| Formula | Symmetry | Case | Method | Remark | Site energy at 1.2 Å from the fault center toward the anion face (cubic stacking) [eV] | E_site at d = 2.0 Å from the fault center (cation-face side, hexagonal layer) [eV] |
|---|---|---|---|---|---|---|
| GaAs | F-43m | Be on Ga's site at the extrinsic stacking fault on (111), charge -1, relative to its site in the bulk on the polar fault's lower-energy side | PBEsol on rescaled r²SCAN geometries (VASP) | not checked against measurements; uncertain by about 0.005 eV from the potential step across the fault | 0.013 | 0.036 |